Calculated properties

Crystal, Theory, Remark, Thermochemical threshold energy at 0 K [eV]
F⁺ fragment ion production via e⁻ + HfF₃(NH₂) → HfF₂(NH₂) + F⁺ + 2e⁻ in the gas phase, r²SCAN-D4//ωB97X-D3(BJ), not checked against measurements, 24.39
gas-phase dissociative electron attachment e⁻ + SiMe(NMe2)3 → Si(NMe2)3⁻ + CH3, ωB97M-V//ωB97X-D3(BJ), not checked against measurements, 2.91